Calculated properties

With r2SCAN+rVV10, we obtain for the MgC₂ (100) surface in P4₂/mnm (15.7 Å thin film) a valence band maximum below the vacuum level of 6.47 eV.
With DFT-r2SCAN, we obtain for the BiInSe₃ (010) surface in Pnma (4.1 Å thin film) a valence band maximum below the vacuum level of 6.18 eV.
Calculations on a sheet of AuAlClBr3 in P1 (2 layers) with DFT (LDA) (remark: doubtful) yield a valence band maximum below the vacuum level of 6.96 eV.
With DFT-HSE06, we obtain for the (010) surface of PbCdSnTe3 in Imm2 (9.4 Å film) a valence band maximum below the vacuum level of 4.53 eV.
Calculations on the (0001) surface of Sr3MnN3 in P63/m (7.8 Å film) with DFT-HSE06 yield a valence band maximum below the vacuum level of 2.98 eV.
Calculations on the (100) surface of AgBO2 in C2/c (8.7 Å film) with HSE03 yield a valence band maximum below the vacuum level of 7.01 eV.
Calculations on the Al₂AsBi (110) surface in I4̄2d (4.3 Å thin film) with TPSS yield a valence band maximum below the vacuum level of 5.10 eV.
Calculations on the TlHF₂ (100) surface in I4/mcm (11.7 Å thin film) with DFT-r2SCAN yield a valence band maximum below the vacuum level of 7.11 eV.
Calculations on the Ga₂AsSb (110) surface in Pmn2₁ (8.1 Å thin film) with DFT (LDA) yield a valence band maximum below the vacuum level of 4.81 eV.
Calculations on the CdZnS₂ (110) surface in I4̄2d (4.0 Å thin film) with vdW-DF-cx yield a valence band maximum below the vacuum level of 6.02 eV.
Calculations on the BaScCuTe₃ (010) surface in P2₁/m (8.5 Å thin film) with AM05 yield a valence band maximum below the vacuum level of 4.53 eV.
Calculations on S substituting for Se in a sheet of SbSeCl (1 in 10) with mBEEF yield a valence band maximum below the vacuum level of 6.39 eV.
With HSE03+SOC, we obtain for the Ca₃Ag₂F₈ (100) surface in P2/m (13.3 Å thin film) a valence band maximum below the vacuum level of 6.57 eV.
With DFT-PBEsol, we obtain for a neutral tellurium-site vacancy (6-fold site) in a sheet of Bi₂Sb₂S₃Te₃ (simulation box of 20 atoms) a valence band maximum below the vacuum level of 4.73 eV.
Calculations on the TiNbO₄ (110) surface in I4₁md (9.4 Å thin film) with DFT-HSE06 yield a valence band maximum below the vacuum level of 5.10 eV.
Calculations on the (001) surface of ZnAs2 in P43212 (9.7 Å film) with DFT-r2SCAN yield a valence band maximum below the vacuum level of 4.92 eV.
Calculations on the (11-20) surface of SrCrF6 in R-3m (7.1 Å film) with DFT-HSE06 (remark: doubtful: this k-mesh is coarse for a metal) yield a valence band maximum below the vacuum level of 9.93 eV.
With DFT-HSE06, we obtain for the (100) surface of Cs2GeF2Cl4 in I4/mmm (10.5 Å film) a valence band maximum below the vacuum level of 7.59 eV.
Calculations on the (001) surface of Ni4ZnO5 in Immm (14.6 Å film) with DFT-r2SCAN (remark: not the ground state) yield a valence band maximum below the vacuum level of 4.43 eV.
With r2SCAN-L, we obtain for a neutral tellurium-site vacancy (site 2 of 6) in a sheet of InGa₂Te₃ (simulation box of 36 atoms) (remark: doubtful) a valence band maximum below the vacuum level of 5.18 eV.
With DFT-HSE06, we obtain for a thin (001)-oriented layer of ZnWO₄ (thickness ≈ 8 Å, indexed as {101} in the underlying tetragonal cell, Se substituted for the outermost O) a valence band maximum below the vacuum level of 6.29 eV.
With DFT (LDA), we obtain for a sheet of Pb2Bi2S5 in P-3m1 (2 layers) a valence band maximum below the vacuum level of 6.28 eV.
With DFT-HSE06, we obtain for the BaAuSbSe₃ (010) surface in P2₁/m (4.1 Å thin film) a valence band maximum below the vacuum level of 5.20 eV.
With SCAN+rVV10, we obtain for a sheet of TlHCl2 in P21/m (2 layers) a valence band maximum below the vacuum level of 7.12 eV.